With HSE06, we obtain for Si replacing N in wurtzite gallium nitride [P6_3mc] (charge 0, spin 1/2, about C1 symmetry, nucleus: Ga with 4 N at 1.92 to 1.95 Å, 5.0 Å from the atom with the most spin) (remark: the isotropic part lacks core polarization) an A_iso(⁶⁹Ga) of 16.9 MHz and a b(⁶⁹Ga) (axial hf term, A∥ = a + 2b) of 3.18 MHz.

Calculations on a vacancy of Ga next to interstitial H in InGaZnO4 [P2/m] (Ga and Zn ordered in rows, charge -1, spin 1/2, about C1 symmetry, nucleus: Ga with 5 O at 1.89 to 2.15 Å, 3.86 Å from the atom with the most spin) with HSE06 (remark: this charge is never the stable one; the isotropic part lacks core polarization) yield an A_iso(⁶⁹Ga) of -12.8 MHz and a b(⁶⁹Ga) (axial hf term, A∥ = a + 2b) of 1.52 MHz.

With DD-PBE0 on HSE06 geometries, we obtain for F replacing O neighboring a Ga-site vacancy in β-gallium(III) oxide [C2/m] (charge 0, spin 1, on the Ga site with 4 O at a mean 1.84 Å and the O site with 3 Ga at a mean 1.91 Å, about C1 symmetry, nucleus: Ga with 6 O at 1.92 to 2.10 Å, 1.98 Å from the atom with the most spin, mean of 2 alike) (remark: the isotropic part lacks core polarization) an A_iso(⁶⁹Ga) of -41.5 MHz and a b(⁶⁹Ga) (axial hf term, A∥ = a + 2b) of -0.39 MHz.

With PBEsol on HSE06 geometries, we obtain for N replacing As neighboring an As-site vacancy in zinc-blende gallium arsenide [F-43m] (charge 0, spin 1/2, about C1 symmetry, nucleus: Ga with 4 As at 2.45 to 2.46 Å, 4.08 Å from the atom with the most spin) (remark: this charge is never the stable one; the isotropic part lacks core polarization) an A_iso(⁶⁹Ga) of 77.2 MHz and a b(⁶⁹Ga) (axial hf term, A∥ = a + 2b) of 4.55 MHz.

With PBEsol on HSE06 geometries, we obtain for Ga replacing Ti in rutile (titanium dioxide) (charge +1, spin 1, about Cs symmetry, nucleus: Ga with 6 O at 1.93 to 2.02 Å, part of the defect, 2.02 Å from the atom with the most spin) (remark: the isotropic part lacks core polarization) an A_iso(⁶⁹Ga) of -56.5 MHz and a b(⁶⁹Ga) (axial hf term, A∥ = a + 2b) of -0.41 MHz.